Calculated properties

With r²SCAN+rVV10, we obtain for BaSiO3(001) [P212121] with a Mg(0001) [P63/mmc] overlayer a shortest distance across of 2.00 Å and an interface dipole of 2.21 eV.

Calculations on a CdF2(111) [Fm-3m]/Ar(111) [Fm-3m] junction, lattice match 4 with r²SCAN+rVV10 with HSE06 band edges yield a valence offset (film less substrate) of 1.28 eV and a conduction offset (film less substrate) of -3.91 eV.

Calculations on Ba2ZnAs2(010) [Ibam] with a Pd(110) [Fm-3m] overlayer with r²SCAN+rVV10 with HSE06 band edges (remark: this method failed a lab check: a barrier's change between two metals on one substrate) yield an electron barrier of 0.419 eV and a hole barrier of 0.697 eV.

Calculations on a ZnTiO3(0001) [R-3]/Al5C3N(0001) [P63/mmc] junction with r²SCAN+rVV10 with HSE06 band edges yield a valence offset (film less substrate) of -2.33 eV and a conduction offset (film less substrate) of 0.125 eV.

With r²SCAN+rVV10, we obtain for SnO2(100) [P42/mnm] with a KNiF3(110) [Pm-3m] overlayer a work of separation of 1.61 J/m², a shortest distance across of 2.01 Å and an interface dipole of -1.09 eV.

With r²SCAN+rVV10 with HSE06 band edges, we obtain for CaGeN2(110) [I-42d] with a CoSi2(110) [Fm-3m] overlayer (remark: this method failed a lab check: a barrier's change between two metals on one substrate) an electron barrier of 2.11 eV and a hole barrier of 1.90 eV.

Calculations on CuI(110) [F-43m] with an Au(110) [Fm-3m] overlayer with r²SCAN+rVV10 yield a shortest distance across of 2.54 Å and an interface dipole of 0.0289 eV.

With r²SCAN+rVV10, we obtain for Pm-3m AuZn(100) on P4/nmm HfSiS(001) a work of separation of 0.980 J/m², a shortest distance across of 2.46 Å and a contact potential of -0.308 eV.